We ran harmonic transition-state theory on r2SCAN+rVV10//rev-vdW-DF2 on HF* dissociation to F* and H* on the Al/Ru-terminated RuAl(110) surface (remark: the same calculation in rev-vdW-DF2 missed its lab check on barriers; the slab's lower magnetic state isn't used) and found that its log10 of the forward rate constant in s⁻¹ (200 °C) is 10.4, its log10 of the forward rate constant in s⁻¹ (300 °C) is 10.6, its log10 of the forward rate constant in s⁻¹ (400 °C) is 10.8, its log10 of the backward rate constant in s⁻¹ (300 °C, per site at unit coverages) is -0.7 and its log10 of the reaction probability per collision from the gas (300 °C) is -0.5.

When the reaction CHCHCH* → C2H2* + CH* on Ir(100) is calculated with harmonic transition-state theory on rev-vdW-DF2 (remark: this method missed its lab check on barriers), the log10 of the forward rate constant in s⁻¹ (200 °C) is 3.3, the log10 of the forward rate constant in s⁻¹ (300 °C) is 5.0, the log10 of the forward rate constant in s⁻¹ (400 °C) is 6.2 and the log10 of the backward rate constant in s⁻¹ (300 °C, per site at unit coverages) is -1.4.

We ran harmonic transition-state theory on RPBE//rev-vdW-DF2 on SiH3CH3* → SiH2CH3* + H* on C-precovered, Si-terminated Mo3Si(110) (11.1 C/nm²) (A = 1.35 nm²) (remark: the surface itself rearranges; the layer rearranges into a lower form than its reference; an adsorbed state may be short-lived; it may split as it lands; the layer has a lower arrangement that the search missed; counts from the reactant's rearranged layer; may include a further rebuilding of the surface; the reactant is unbound in this method, so this means little) and found that its log10 of the forward rate constant in s⁻¹ (200 °C) is 5.4, its log10 of the forward rate constant in s⁻¹ (300 °C) is 6.5 and its log10 of the forward rate constant in s⁻¹ (400 °C) is 7.3.

We ran harmonic transition-state theory on RPBE//rev-vdW-DF2 on the HfSi(210) surface reaction SiHCH3* → SiCH3* + H* (Si-terminated slab, cell edges b < c < a) and found that its log10 of the forward rate constant in s⁻¹ (200 °C) is 7.3, its log10 of the forward rate constant in s⁻¹ (300 °C) is 8.5, its log10 of the forward rate constant in s⁻¹ (400 °C) is 9.4 and its log10 of the backward rate constant in s⁻¹ (300 °C, per site at unit coverages) is 13.1.

When the reaction CHCHCC* → C2H2* + C2* on Al-terminated Ni2Al3(10-11) is calculated with harmonic transition-state theory on rev-vdW-DF2 (remark: this method missed its lab check on barriers), the log10 of the forward rate constant in s⁻¹ (200 °C) is 0.2, the log10 of the forward rate constant in s⁻¹ (300 °C) is 2.6, the log10 of the forward rate constant in s⁻¹ (400 °C) is 4.2 and the log10 of the backward rate constant in s⁻¹ (300 °C, per site at unit coverages) is 4.4.

When the reaction Co(acac)3* → Co(acac)2* + acac* on Si-terminated CoSi2(111) precovered with 6.1 H per nm² (1.49 nm² cell, acac: acetylacetonate) is calculated with harmonic transition-state theory on r2SCAN+rVV10//rev-vdW-DF2 (remark: the same calculation in rev-vdW-DF2 missed its lab check on clean surfaces' barriers; DFT didn't follow the whole path; may be too fast, as any rise to the separated fragments isn't counted), the log10 of the forward rate constant in s⁻¹ (200 °C) is 1.5, the log10 of the forward rate constant in s⁻¹ (300 °C) is 3.7, the log10 of the forward rate constant in s⁻¹ (400 °C) is 5.3 and the log10 of the reaction probability per collision from the gas (300 °C, if the layer doesn't block it) is -9.0.

We ran harmonic transition-state theory on RPBE//rev-vdW-DF2 on the reaction SiI3CH3* → CH3* + SiI3* on Mo/Si-terminated tetragonal MoSi2(110) (remark: a much lower path may exist) and found that its log10 of the forward rate constant in s⁻¹ (200 °C) is -4.9, its log10 of the forward rate constant in s⁻¹ (300 °C) is -1.7, its log10 of the forward rate constant in s⁻¹ (400 °C) is 0.6, its log10 of the backward rate constant in s⁻¹ (300 °C, per site at unit coverages) is 0.8 and its log10 of the reaction probability per collision from the gas (300 °C) is -9.5.

We ran harmonic transition-state theory on optB88-vdW//rev-vdW-DF2 on BH3* dissociation to BH2* + H* on Cl/Ru(0001) with 6.9 Cl atoms/nm² (A = 1.02 nm²) (remark: the same calculation in rev-vdW-DF2 missed its lab check on clean surfaces' barriers; the saddle has no imaginary mode on a rigid slab; the saddle is mainly another motion than the bond's breaking) and found that its log10 of the forward rate constant in s⁻¹ (200 °C) is 11.5, its log10 of the forward rate constant in s⁻¹ (300 °C) is 11.8, its log10 of the forward rate constant in s⁻¹ (400 °C) is 12.0 and its log10 of the backward rate constant in s⁻¹ (300 °C, per site at unit coverages) is 9.2.

We ran harmonic transition-state theory on r2SCAN+rVV10//rev-vdW-DF2 on SiH2I2* → SiH2I* + I* on Br-precovered, Si-terminated TaSi2(10-12) (7.9 Br/nm²) (A = 1.53 nm²) (remark: the same calculation in rev-vdW-DF2 missed its lab check on clean surfaces' barriers; the surface itself rearranges; an adsorbed state may be short-lived; it may split as it lands; the layer has a lower arrangement that the search missed; the layer rearranges into a higher form than its reference, and a lower one may exist; may include a further rebuilding of the surface; only an estimate, as no saddle converged) and found that its log10 of the forward rate constant in s⁻¹ (200 °C) is -17.5, its log10 of the forward rate constant in s⁻¹ (300 °C) is -12.3 and its log10 of the forward rate constant in s⁻¹ (400 °C) is -8.8.

We ran harmonic transition-state theory on RPBE//rev-vdW-DF2 on the reaction Si3H8* → SiH3SiHSiH3* + H* on Co/Si-terminated CoSi(100) precovered with 1.9 (Cp) per nm² (A = 1.56 nm²) (remark: an adsorbate has partly split; an adsorbed state may be short-lived; it may split as it lands) and found that its log10 of the forward rate constant in s⁻¹ (200 °C) is 11.5, its log10 of the forward rate constant in s⁻¹ (300 °C) is 11.8 and its log10 of the forward rate constant in s⁻¹ (400 °C) is 12.1.

When the N-transfer step from adsorbed NHN to the Rh(100) surface, NHN* → NH* + N* is calculated with harmonic transition-state theory on RPBE//rev-vdW-DF2, the log10 of the forward rate constant in s⁻¹ (200 °C) is 5.0, the log10 of the forward rate constant in s⁻¹ (300 °C) is 6.4, the log10 of the forward rate constant in s⁻¹ (400 °C) is 7.5 and the log10 of the backward rate constant in s⁻¹ (300 °C, per site at unit coverages) is -1.9.

We ran harmonic transition-state theory on r2SCAN+rVV10//rev-vdW-DF2 on the elementary step SiCl4(ads) → SiCl3(ads) + Cl(ads) on SiCl-precovered (3.8 nm⁻²) δ-Ni2Si(100) with Ni termination, indexed in the b < a < c setting (A = 1.05 nm²) (remark: the same calculation in rev-vdW-DF2 missed its lab check on clean surfaces' barriers; the saddle is mainly another motion than the bond's breaking) and found that its log10 of the forward rate constant in s⁻¹ (200 °C) is 7.8, its log10 of the forward rate constant in s⁻¹ (300 °C) is 8.5, its log10 of the forward rate constant in s⁻¹ (400 °C) is 9.1 and its log10 of the backward rate constant in s⁻¹ (300 °C, per site at unit coverages) is -1.8.

When the reaction Ni(EtCp)2* + H* → Ni(EtCp)* + EtCpH* on Ni/Si-terminated NiSi(010) (axes b < a < c) (EtCpH: 1-ethylcyclopentadiene) is calculated with harmonic transition-state theory on rev-vdW-DF2 (remark: this method missed its lab check on barriers; the path may rise further; only an estimate, as no saddle converged), the log10 of the forward rate constant in s⁻¹ (200 °C, per site at unit coverages) is -0.9, the log10 of the forward rate constant in s⁻¹ (300 °C, per site at unit coverages) is 1.7, the log10 of the forward rate constant in s⁻¹ (400 °C, per site at unit coverages) is 3.5 and the log10 of the backward rate constant in s⁻¹ (300 °C, per site at unit coverages) is -18.9.

We ran harmonic transition-state theory on optB88-vdW//rev-vdW-DF2 on the reaction Cu(hfac)* + H* → Cu* + Hhfac* on Al/Cu-terminated θ-CuAl2(101) (Hhfac: hexafluoroacetylacetone (enol), hfac: hexafluoroacetylacetonate) (remark: the same calculation in rev-vdW-DF2 missed its lab check on barriers; the saddle is only one stage's, and another may be higher; a lower path, on which other bonds change too, may exist; the barrier may be far too high, as the path may not begin at the reactant's lowest pose; DFT didn't follow the whole path) and found that its log10 of the forward rate constant in s⁻¹ (200 °C, per site at unit coverages) is -8.9, its log10 of the forward rate constant in s⁻¹ (300 °C, per site at unit coverages) is -5.1, its log10 of the forward rate constant in s⁻¹ (400 °C, per site at unit coverages) is -2.4 and its log10 of the backward rate constant in s⁻¹ (300 °C, per site at unit coverages) is 0.4.

When the reaction N2O* → N2* + O* on Mo(110) precovered with 2.3 (Cp) per nm² (1.75 nm² cell) is calculated with harmonic transition-state theory on r2SCAN+rVV10//rev-vdW-DF2 (remark: the same calculation in rev-vdW-DF2 missed its lab check on clean surfaces' barriers; an adsorbed state may be short-lived; it may split as it lands), the log10 of the forward rate constant in s⁻¹ (200 °C) is 12.8, the log10 of the forward rate constant in s⁻¹ (300 °C) is 12.9 and the log10 of the forward rate constant in s⁻¹ (400 °C) is 13.0.

When the reaction Ti(CH3)Cl3* → TiCl3* + CH3* on Si-terminated C54-TiSi2(111) precovered with 3.7 N(CH3)2 per nm² (1.36 nm² cell) is calculated with harmonic transition-state theory on RPBE//rev-vdW-DF2 (remark: the barrier may be far too high, as the path may not begin at the reactant's lowest pose; may be too fast, as any rise to the separated fragments isn't counted), the log10 of the forward rate constant in s⁻¹ (200 °C) is 0.7, the log10 of the forward rate constant in s⁻¹ (300 °C) is 2.7 and the log10 of the forward rate constant in s⁻¹ (400 °C) is 4.0.